{"compound": "orthorhombic MgCdO2", "space_group": "#59", "method": "HSE06 hybrid DFT", "mean electron effective mass [m_e]": 0.26}
{"compound": "tetragonal Na2Bi2O2SSe", "space_group": "#99", "method": "HSE06+D3(BJ)", "mean electron effective mass [m_e]": 0.26}
{"compound": "monoclinic La2In2Se5S", "space_group": "#8", "method": "r2SCAN+D3(BJ)", "mean electron effective mass [m_e]": 0.22}
{"compound": "trigonal BaSrAlGa3O8", "space_group": "#143", "method": "DFT (PBEsol)", "mean electron effective mass [m_e]": 0.36}